DFT results

According to HSE06 hybrid DFT, the (101) surface of AgCuIn2S4 (I-4) (ending in S over In, from the bulk band edges) has an ionization potential of 6.17 eV.

According to r²SCAN with HSE06 band edges, a Mg atom occupying a Sc lattice site (MgSc) in spinel O₄Sc₂Zn (remark: further charges may be stable) has a (0/−1) thermodynamic transition level above the valence band edge of 0.76 eV and a (0/−1) thermodynamic transition level below the conduction band edge of 4.12 eV.

At the r2SCAN meta-GGA level, a 4H-germanium(101̄0) slab (outermost layer Ge, subsurface 2 Ge) shows a mean in-plane tensile surface stress of 0.3 N/m.

According to r2SCAN meta-GGA, a neutral Ga monovacancy (VGa) in monoclinic CaGa₄O₇ (C2/c) (8f site at (0.12, 0.44, 0.74), Ga-rich conditions) has a formation energy E_f of 9.41 eV.

According to r2SCAN meta-GGA, a Ga monovacancy (VGa) in monoclinic gallium sesquioxide (remark: v_Ga(+1) can rearrange into a lower defect; the host may rearrange around v_Ga(+1); v_Ga can rearrange into a lower defect) has a metastable (+1/0) thermodynamic transition level above the valence band edge of 0.66 eV.

According to HSE06 hybrid DFT, an orthorhombic O₇Sc₃W(110) slab (C222₁) (outermost layer half a plane of O, subsurface 2 O, 2 Sc, 2 Sc, 2 O, 2 O and 2 O, from the bulk band edges) has an ionization potential of 5.02 eV.

According to HSE06 hybrid DFT, In on Si's site next to interstitial Cr in diamond cubic Si (Fd-3m) (remark: shallow levels aren't counted) has a most positive stable charge state of 1 e and a lowest stable q of 0 e.

According to r2SCAN meta-GGA, a dilute B atom occupying an O lattice site (BO) in tetragonal Bi₂F₂OSr₂Ti₂ (I4/mmm) (remark: with a chemical potential of -5.67 eV for the replaced atom) has a solution energy E_sol (elemental solute reference) of 0.32 eV.

According to r2SCAN meta-GGA, monoclinic tantalum diarsenide (TaAs₂) (C2/m) has a DOS(E_F) (with SOC) of 0.07 per eV per atom.

At the HSE06 hybrid DFT level, the N-vacancy pair (NO–VZn) in monoclinic indium gallium zinc oxide (InGaZnO₄) (P2/m) (ordered arrangement of the alloy atoms) (remark: the host may rearrange around N_O–v_Zn(+5); N_O–v_Zn(+5) may not be converged; N_O–v_Zn can rearrange into a lower defect; shallow levels aren't counted) shows a most positive stable charge state of 5 e.

At the r²SCAN with HSE06 band edges level, an Al atom occupying a Zn lattice site (AlZn) in rhombohedral MgO₂Zn (R3̄m) shows a (+1/0) thermodynamic transition level below the conduction band edge of 0.02 eV.

According to r2SCAN meta-GGA, a random alloy of IrAs1.5P1.5 (Im-3) has a heat of mixing of 32.2 meV atom⁻¹, a ΔH_mix/[x(1 − x)] of 0.171 eV per shared site, a crystal density of 8.21 g/cm3 and a relative excess volume V^E/V_Vegard of 0.1 %.

According to DD-RSH-CAM, As vacancy in MgGeAs2 (I-42d) has a full width at half maximum of the emission band at 300 K for electron capture at charge 0 of 0.27 eV.

According to r²SCAN+rVV10, a cubic AsGa₄Sb₃(110) slab (P4̄3m) (outermost layer Ga₂SbAs, subsurface Ga₂Sb₂, from the bulk band edges) has an EA of 4.57 eV.

According to HSE06 hybrid DFT, the C-vacancy pair (CSi–VSi) in beta-trisilicon tetranitride (remark: the host may rearrange around C_Si–v_Si(-2); C_Si–v_Si can rearrange into a lower defect; v_Si can rearrange into a lower defect) has an association energy for C_Si (q = 0) + V_Si (q = -2) -> (C_Si-V_Si) (q = -2) (isolated defects minus complex) of 1.41 eV.

At the HSE06 hybrid DFT level, a rhombohedral AlFe₄Si₂V(0001) slab (R3̄m) (outermost layer half a plane of Fe, subsurface Si, from the bulk band edges) shows an ionization potential of 4.39 eV.